PET-OMAD-S (machine-learned potential) gives Zr₃CN (R3m) a frequency of the lowest Γ-point optical mode (negative values denote imaginary frequencies) of 121.5 cm^-1.

r²SCAN predicts that TaTi2VO8 (Cm) has a ρ_calc of 5.086 g cm⁻³, an average distance from each atom to its closest neighbor of 1.875 Å, a cell parameter a of 12.49 Å, a b lattice parameter of 3.803 Å, a unit cell dimension c of 6.561 Å and a conventional-cell β of 107.4 °.

PBEsol predicts that Ti2NiSi3 (C222) has a density of states within about 0.4 eV of the Fermi energy of 0.773 states/eV per atom.

PBEsol predicts that Fe2NF (R-3m) has a formation energy of -0.59 eV per atom.

LDA predicts that ZrSi₅N₈ (I4̄) (remark: doubtful: it includes the strain energy of another functional's geometry) has a formation energy of -1.28 eV per atom.

PBE predicts that α-gallium orthophosphate (+2.4% isotropic strain within the (0001) plane) has a strain energy per atom of 2.648 meV/atom and a direction-averaged in-plane stress σ_ip (positive for tension) of 1.545 GPa.

PBEsol gives YGa2N3 (Immm) an atomic volume of 11.2 Å³ per atom.

SevenNet-l3i5 (machine-learned potential) predicts that ordered Hf₀.₂Ti₀.₈N (R3̄m) (-0.75% strain applied along the [112̄0] axis) has a strain energy per atom of 0.572 meV/atom and a σ_uniaxial (tensile > 0) of -2.442 GPa.

LDA predicts that Mo₂GeC (P3m1) has a ρ_calc of 7.964 g cm⁻³, an average distance from each atom to its closest neighbor of 2.257 Å, a cell parameter a of 3.196 Å, a unit cell dimension c of 6.516 Å and an average distance from the Mo site to its first coordination shell of 2.083 Å.

PET-OMat-S (machine-learned potential) gives kagome LuMn₆Sn₆ (P6/mmm) an atomic volume of 17.8 Å³ per atom.

PBEsol predicts that titanium monoaluminide (P6̄m2) (-1.6% isotropic strain within the (112̄0) plane) has a density of states within about 0.2 eV of the Fermi energy of 1.268 states/eV per atom, a mean Fermi velocity ⟨v_F⟩ of 2.934 10⁵ m/s, a strain energy per atom of 2.162 meV/atom and a direction-averaged in-plane stress σ_ip (positive for tension) of -1.508 GPa.

MACE-MPA-0 (machine-learned potential) gives TaSbO5 (Amm2) a bulk modulus of 183 GPa.

PBE predicts that ordered Al₀.₅In₀.₅GaO₃ (P3̄m1) (remark: doubtful: it includes the strain energy of another functional's geometry) has a formation energy of -1.92 eV per atom.

r2SCAN+rVV10 gives B₂NP (P6̄m2) a formation energy of 0.11 eV per atom.

HSEsol gives dicopper oxide (Pn3̄m) (+3% strain applied along the [111] axis) a calculated energy band gap of 1.98 eV. Experimentally, unstrained Cu2O (Pn-3m) has a band gap of 2.0 eV (0 K).

WC predicts that Co₇PtPd₆ (P4/mmm) (under an applied pressure of 16 GPa) has a net magnetic moment μ of 1.06 μB per atom.

RPBE gives bcc vanadium metal (under an applied pressure of 6 GPa) a density of states within about 0.2 eV of the Fermi energy of 1.774 states/eV per atom and a mean Fermi velocity ⟨v_F⟩ of 3.914 10⁵ m/s.

PBEsol gives ordered GaAs₀.₈Sb₀.₂ (R3m) (ε = +2.4% along [0001], all other strain components zero) a strain energy per atom of 5.245 meV/atom and a σ_uniaxial (tensile > 0) of 3.031 GPa.

PBEsol predicts that a 2D sheet of GeSb₂SeTe₃ (uniaxial strain of -0.5% parallel to the shortest primitive vector) has a strain energy per atom of 0.226 meV/atom and a 2D uniaxial stress σ (positive in tension) of -0.501 N/m.

PBE predicts that ordered Ga₀.₅Al₀.₅N (Cm) (-3.6% isotropic strain within the (100) plane) has an atomic volume of 10.6 Å³ per atom.

PW91 predicts that HgGeSe₂ (Pmn2₁) (+2.4% biaxial strain in (001), no Poisson relaxation) has a calculated E_g (direct) of 0.506 eV.

PBE+D3(BJ) gives cotunnite-type calcium dihydride (-2.4% isotropic strain within the (010) plane) (remark: doubtful) a hole eff. mass (directional harmonic avg.) of 2.202 m0.

SevenNet-l3i5 (machine-learned potential) gives Al₃Ta₃N₈ (P6̄) an atomic volume of 14.2 Å³ per atom.

PBE+rVV10L predicts that NaNbSeS (P6̄m2) (ε = -2.25% along [0001], all other strain components zero) has a hole eff. mass (directional harmonic avg.) of 0.640 m0.